First-principles data

Q: What does r²SCAN give for the point defect Li_Ni in NiCu2Al2 (space group R-3m, No. 166) (1 in 7)?
A: The lattice constant a is 2.691 Å, the lattice constant c is 30.88 Å, the mean distance from the doped site to its 12 nearest neighbours is 2.645 Å and the change in volume per atom is 0.881 %.